Simulation summary

We ran r²SCAN on LaMgAuAl2 (space group Imm2) and found that its N(EF) including spin-orbit coupling is 0.48 per eV per atom.
When MgHf₃Zn₄ (space group Pmmm, no. 47) is calculated with r²SCAN, the compression modulus is 107 GPa.
When Cs₃TiF₇ (space group P4/mbm, no. 127) is calculated with r²SCAN, the ∂Eg/∂p is -33.0 meV/GPa, the calculated derivative of the band gap with respect to ln V is 0.83 eV, the calculated direct band gap deformation potential ∂Eg,dir/∂ln V is 0.83 eV and the bulk modulus (K) is 25.2 GPa.
We ran r2SCAN+rVV10 on Tl₂Hg₂PdCl₈ (space group C2/m, no. 12) and found that its average Bader volume of Tl is 29.2 Å3, its average Bader volume of Hg is 22.2 Å3, its average Bader volume of Pd is 17.8 Å3 and its average Bader volume of Cl is 27.3 Å3.
We ran r²SCAN on Mg3AuZn8 (space group R3m) and found that its N(EF) including spin-orbit coupling is 0.24 per eV per atom.
We ran r²SCAN on La₁₂Cu₅Ga (space group Immm, no. 71) and found that its smallest copper–copper separation d_min is 2.52 Å, its minimum La–Cu interatomic distance is 2.93 Å and its minimum La–Ga interatomic distance is 3.28 Å.
When Ca₂ScNi₉ (space group R3̄m, no. 166) is calculated with r²SCAN, the plasma energy is 3.17 eV, the rms electron group velocity at EF is 2.88 ×10⁵ m/s, the figure of merit ρ0λ is 15.3 ×10⁻¹⁶ Ω m², the ωp,min is 2.78 eV, the Drude plasma energy (maximum over directions) is 3.36 eV and the electrical resistivity times electron mean free path (ρ·λ) for transport along the best axis is 14.0 ×10⁻¹⁶ Ω m².
When Ba₂IrPdN (space group P4/mmm, no. 123) is calculated with r2SCAN+rVV10, the plasma energy is 4.00 eV, the rms electron group velocity at EF is 5.32 ×10⁵ m/s, the figure of merit ρ0λ is 20.7 ×10⁻¹⁶ Ω m², the ωp,min is 1.26 eV, the Drude plasma energy (maximum over directions) is 6.69 eV and the electrical resistivity times electron mean free path (ρ·λ) for transport along the best axis is 7.82 ×10⁻¹⁶ Ω m².
When GeSi (space group Pmma, no. 51) is calculated with r²SCAN, the C11 is 177 GPa, the C12 is 24.7 GPa, the C13 is 52.0 GPa, the C22 is 177 GPa, the C23 is 52.8 GPa and the C33 is 147 GPa.
We ran r²SCAN on ZnSO4 (space group Cmcm) and found that its splitting of the top two valence bands is 0.00 eV.
When ScZr₂Zn (space group I4/mmm, no. 139) is calculated with r²SCAN, the compression modulus is 87 GPa.
When Sr₃Ce₂UAs₆ (space group C2/m, no. 12) is calculated with r2SCAN+rVV10, the volume per atom is 28.3 Å³/atom.